Calculated properties

Calculations on a free-standing 0.4 nm thick (110) film of NiAl (space group Pm-3m) (2 atomic layers) with r²SCAN (remark: not checked against measurements) yield an excess energy with respect to bulk at 0 K of 0.669 eV atom⁻¹ and an excess energy per unit nominal surface area at 0 K of 1.85 J m-2.
With PBE0-D3(BJ)/SMD//B3LYP-D4 with 12 explicit outer waters, we obtain for the aqueous [Ge(OH)3(H2O)2]⁺/[Ge(OH)3]⁻ redox couple (2 e⁻, 2 H2O released on reduction) (remark: the method's mean absolute error on like measurements is 0.19 V) a standard reduction potential vs. SHE of -0.40 V.
With r²SCAN, we obtain for an In atom (bonded to 5 O and 1 H; to 6 O without the defect; 2.28 Å from the defect) at an O vacancy holding one H (charge +1; as H on metal; the missing O was bonded to 2 In, 1 Ga and 1 Zn; nearest metals Ga at 2.0 Å, Zn at 2.2 Å, In at 2.4 Å, In at 2.6 Å and In at 2.8 Å) in amorphous In-Ga-Zn oxide (In:Ga:Zn = 4:1:1) (remark: not checked against measurements; a learned potential made the glass; without the cell's charged background, about 0.2 eV higher per unit of positive charge; with the core hole its sign may differ) an initial-state contribution to the In 1s binding energy shift from the average over In atoms in the defect-free film of -0.01 eV and an initial-state In 1s core-level binding energy shift relative to the same atom in the defect-free structure of 0.40 eV.
With RPBE on r2SCAN geometries, we obtain for an Al substitutional on Zr in zirconium boride (ZrB2) (space group P6/mmm) (rich limits set by the pure elements or spontaneous vacancies, ignoring other compounds) (remark: not checked against measurements; may not be converged with the cell's size) a dissolution energy of Al from bulk Al (Zr-rich) of 3.42 eV and a dissolution energy of Al from bulk Al (B-rich) of 0.43 eV.
With r2SCAN with a full core hole, we obtain for an O atom (of a hydroxyl; neighbours Zn at 2.09 Å (which has 4 O), In at 2.18 Å (5 O), In at 2.23 Å (5 O); H at 1.027 Å; 1.03 Å from the defect) at interstitial H (charge +1; as a hydroxyl; nearest metals In at 2.4 Å, In at 2.6 Å, Zn at 2.8 Å, Zn at 2.8 Å and Ga at 2.8 Å) in InGaZnO4 quenched into the amorphous state at 270 K ps⁻¹ (1 eV broadening, energy scale calibrated to ZnO's measured peak) (remark: such values missed their lab check; a learned potential made the glass) a leading-edge position of the O K-edge XAS at σ_abs = 0.25 Mb of 532.90 eV, an intensity-weighted mean energy of the O K-edge absorption (528–548 eV) of 539.54 eV, an E_peak (O K-edge XAS, peak 1 of 3) of 533.9 eV, an energy of the 2nd of 3 peaks in the O K-edge XANES of 540.5 eV and an O K-edge absorption peak energy (3rd of 3 peaks) of 546.1 eV.
Calculations on the gas-phase dissociative electron attachment e⁻ + EtPO3H2 → CH2P(O)(OH)2 + CH3⁻ (parent molecule: ethylphosphonic acid) with PBE0-D3(BJ)//ωB97X-D3(BJ) (remark: not checked against measurements) yield a thermodynamic threshold energy at 0 K of 3.85 eV.
With optB88-vdW//rev-vdW-DF2, we obtain for CH3CH2CH2* ⟶ CH3CH2CH* + H* at the Si-terminated (011) facet of PtSi (lattice constants b < a < c) (remark: not checked against measurements) a reaction energy with each species adsorbed separately of 0.79 eV.
With r2SCAN+rVV10//rev-vdW-DF2, we obtain for the reaction Al(MeCp)(CH3)2* → Al(CH3)2* + (MeCp)* on Al/Sc-terminated Al3Sc(111) (remark: this method puts whole depositions too far uphill) a reaction energy with each species adsorbed separately of -0.93 eV.
Calculations on the gas-phase reaction Sn(NEt2)2 → SnH(NEt2) + EtN=CHMe with transition-state theory on ωB97M-V//PBE0-D3(BJ) (remark: not checked against measurements) yield a log10[k∞(200 °C)/s⁻¹] of -0.2, a log10[k∞(300 °C)/s⁻¹] of 2.2 and a log10[k∞(400 °C)/s⁻¹] of 3.9.
With LAK on r2SCAN geometries, we obtain for a Zn atom (bonded to 5 O; 3.74 Å from the defect) at an O vacancy (charge 0; the missing O was bonded to 3 In and 1 Zn; nearest metals Zn at 1.8 Å, In at 2.0 Å, In at 2.5 Å, In at 2.7 Å and Zn at 2.8 Å) in amorphous In-Zn mixed oxide with a molar In-to-Zn ratio of 1:1 (remark: such values missed their lab check; a learned potential made the glass) a C_Q (e²qQ/h) of ⁶⁷Zn of 18.3 MHz.
Calculations on the gas-phase dissociative electron attachment e⁻ + Ir(acac)(C2H4) → Ir(acac)⁻ + C2H4 (acac: acetylacetonato) with ωB97M-V//ωB97X-D3(BJ) (remark: not checked against measurements; a ground state's spin is unsure) yield a thermodynamic threshold energy at 0 K of 1.74 eV.
Calculations on wurtzite AlN co-doped with Mg (25% of cation sites) and Ti (25% of cation sites) (stress-free, one quasi-random Al24Mg12Ti12N48 cell, uniform polarization reversal through the layered hexagonal structure) with r2SCAN+rVV10 yield a V_TS per cation of 21.69 Å3, a lattice parameter ratio c/a of the transition-state structure of 1.346 and a calculated E_g (at the transition state) of 1.22 eV.
Calculations on the initial uptake of tetraisopropoxohafnium after the inhibitor butanethiol (100 Pa; a full layer wherever it stays) on Cu(111) (clean) vs. a-SiO2 (4.1 OH nm⁻²) (precursor at 10 Pa) with transition-state theory on r2SCAN+rVV10 (no better than guessing on published processes) (remark: this method missed its lab check on sticking probabilities; first steps on ideal surfaces, not a film's selectivity; one patch of a glass that a learned potential made; the limits are for a further step that takes 1 s or no time; the slab has a lower form; this approach missed its lab check on selectivity; uptake on Cu(111) is rough) yield a lower limit of log10 r_uptake(Cu(111)) − log10 r_uptake(SiO2) at 150 °C of -43.6, a lower limit of log10 r_uptake(Cu(111)) − log10 r_uptake(SiO2) at 250 °C of -36.8, an upper limit of log10(R_Cu(111)/R_SiO2) for uptake at 150 °C of -38.9 and an upper limit of log10(R_Cu(111)/R_SiO2) for uptake at 250 °C of -33.0.
With ωB97M-V//ωB97X-D3(BJ), we obtain for the polar dissociation of an isolated GaFI2 molecule to GaFI⁺ and I⁻ by electron impact (remark: not checked against measurements) a thermodynamic threshold energy at 0 K of 7.93 eV.
With rev-vdW-DF2, we obtain for adsorbed cyclo-C(CHCH)CCCHCH on the (10-15) surface of ruthenium (remark: this method missed its lab check) a reaction energy of formation from gaseous CH4 and gaseous H2 of 6.16 eV.
With harmonic transition-state theory on RPBE//rev-vdW-DF2, we obtain for BHCl* dissociation to BCl* + H* at the (321) surface of molybdenum a lg(k_fwd/s⁻¹) at 200 °C of 10.4, a lg(k_fwd/s⁻¹) at 300 °C of 10.9, a lg(k_fwd/s⁻¹) at 400 °C of 11.2 and a log10 of the reverse rate coefficient in s⁻¹ per surface site at 300 °C, for unit coverages of the reacting species of 4.4.
With RPBE, we obtain for PbHf2C MAX phase (remark: not checked against measurements) a ħ²ω_p² (Drude, E ∥ a) of 34.9 eV² and a square of the intraband plasma energy along the c axis of 7.11 eV².
With r2SCAN+rVV10, we obtain for Al-doped antipolar orthorhombic Pbca HfO2 with 6.25% Al on the cation sites and 1.56% charge-compensating O vacancies on the O sites (clamped to the polar phase's (111) plane at +3% biaxial strain, in its own lowest orientation, one quasi-random Hf30Al2O63 cell) (remark: not checked against measurements) a ΔE relative to the m-phase film of 46.8 meV per formula unit.
Calculations on CaHgPb intermetallic (space group P6_3/mmc) (r2SCAN structure) with LAK + Boltzmann transport with a constant relaxation time (remark: the same calculation in r2SCAN missed its lab check on Hall coefficients for a constant mean free path) yield an ordinary R_H (B ∥ a, B → 0, 295 K) of -4.88 ×10⁻¹⁰ m³/C, a 295 K low-field ordinary Hall coefficient (B along c, electrons negative, holes positive) of -6.65 ×10⁻¹⁰ m³/C and a direction-averaged ordinary low-field Hall coefficient R_H at 295 K (negative for electrons) of -5.46 ×10⁻¹⁰ m³/C.
Calculations on the unimolecular decomposition of ZrOF2(g) to ZrOF(g) and F(g) with CCSD(T)//ωB97X-D3(BJ) (remark: not checked against measurements) yield a D_0 of 6.51 eV.
With r²SCAN, we obtain for a Zn atom (bonded to 4 O and 1 H; to 4 O without the defect; 1.82 Å from the defect) at interstitial H (charge -1; as H on metal; nearest metals In at 1.8 Å, Zn at 1.8 Å, In at 2.8 Å, Zn at 2.8 Å and Zn at 3.0 Å) in amorphous In-Ga-Zn-O (In:Ga:Zn = 3:1:2) (remark: such values missed their lab check; a learned potential made the glass; usually not the lowest form at this charge; includes a lasting rearrangement of the glass) a C_Q (e²qQ/h) of ⁶⁷Zn of -23.8 MHz and a η_Q of 0.77.
Calculations on a surface Co atom (bonded to 7 Si, and to S of the adsorbate; 0.6 Å below the adsorbate-free surface's top heavy atom) beside intact adsorbed SO2 on clean CoSi2(111) surface with Si–Co–Si trilayer termination (coverage 0.91 per nm²) with r2SCAN ΔSCF on r2SCAN+rVV10 geometries (remark: its lab check passed, but had no case like this; its calibration, in a metal, may not carry over) yield a Co 2p3/2 core-level binding energy (CLBE, Fermi-level reference, aligned to one measured peak) of 778.69 eV.
Calculations on the band of the symmetric C-H stretch of CH3 bonded to N (6 modes per cell) at the reacting site after the step Ge-H* + Hf(NMe2)4 → Ge-Hf(NMe2)3* + HNMe2 on H–Ge(100)(2×1) with one Ge–H bond per dimer atom (1.3 nm² cell) with rev-vdW-DF2 (remark: not checked against measurements; the product may have lower forms) yield an I_IR per cell (E ⊥ surface) of 75 km/mol.
With PBEsol + Landauer transport, we obtain for O solute at the fcc Cu Σ3 (112)[1-10] STGB (interstitial, 1.6 solute atoms per nm²) (remark: the same calculation in r2SCAN missed its lab check on pure metals' clean boundaries; may not be converged) a solute-induced increase in specific grain boundary resistance of 0.242 fΩ m², a resistance-area product of 0.346 fΩ m², an average probability of electron reflection of 28.0 % and a ballistic Landauer conductance per unit area of 0.8114 ×10¹⁵ S/m².
Calculations on C randomly substituted for N in titanium nitride (TiN) (space group Fm-3m) (5.8 per 100 lattice sites, or 12% of the N sites) with GGA-PBEsol yield a DOS at E_F of 0.38 states/(eV atom).
With DD-PBE0 + transition-state theory with r2SCAN prefactors, we obtain for oxygen vacancy in 4:2:3 amorphous In-Ga-Zn oxide (In:Ga:Zn cation ratio) (mean over samples) (remark: a learned potential made the glass; not checked against measurements) an activation energy E_a for diffusion of the defect with charge +2 between 100 and 400 °C of 1.42 eV.
With PBEsol on rescaled r2SCAN geometries, we obtain for an additional O atom in a-Ta50C25N25 (mean over cells, without zero-point energy) (remark: not checked against measurements; a most stable site has a host atom moved to another place, and a lower one may have been missed; a learned potential made the glass) a lowest site solution energy per atom referenced to gaseous O2 in its triplet state of -3.94 eV.
With harmonic transition-state theory on optB88-vdW//rev-vdW-DF2, we obtain for the reaction Al(iPr-amd)(C2H5)2* → Al(iPr-amd)(C2H5)* + C2H5* on Al-terminated θ-CuAl2(001) (iPr-amd: N,N'-diisopropylacetamidinate) (remark: the same calculation in rev-vdW-DF2 missed its lab check on barriers) a lg(k_fwd/s⁻¹) at 200 °C of 4.5, a lg(k_fwd/s⁻¹) at 300 °C of 5.9, a lg(k_fwd/s⁻¹) at 400 °C of 6.9, a log10 of the reverse rate coefficient in s⁻¹ per surface site at 300 °C, for unit coverages of the reacting species of -0.6 and a log10 of the probability of reaction per surface impingement from the gas at 300 °C of -6.2.
Calculations on gaseous RhH(C2H4)(acac)(OH) (acac: acetylacetonate) with ωB97X-D3(BJ) (remark: a species has a lower, rearranged form) yield a permanent dipole moment of 3.86 D.
Calculations on SiCl4 adsorbed on amorphous SiO2 surface with an OH density of 4.1 nm⁻² (1.45 nm² cell, gas at 10 Pa) with transition-state theory on rev-vdW-DF2//r2SCAN+rVV10 (remark: not checked against measurements; one patch of a glass that a learned potential made; the reference surface relaxed to a lower form; the slab has a lower form) yield a log10 of the fractional coverage of physisorbed or chemisorbed intact molecules in equilibrium with the gas at 250 °C, not counting reactions of -7.3.
Calculations on a Ru substitutional on Hf in monoclinic HfO2 (space group P2_1/c) (charge -3, spin 1/2, about C1 symmetry, nucleus: Ru with 4 O at 2.02 to 2.13 Å and 1 Hf at 2.67 Å, part of the defect and with the most spin) with PBEsol on HSE06 geometries (remark: not checked against measurements; this charge is never the stable one) yield a ¹⁰¹Ru nuclear quadrupole coupling constant e²qQ/h of -156 MHz.
With r2SCAN+rVV10//rev-vdW-DF2, we obtain for *AlCl2 → *AlCl + *Cl on Al3Ta(110) (Al-terminated) (remark: the same calculation in rev-vdW-DF2 missed its lab check; the top lies below the separated reactants or products) an activation energy (E_a) relative to the adsorbed reactant state of 0.56 eV.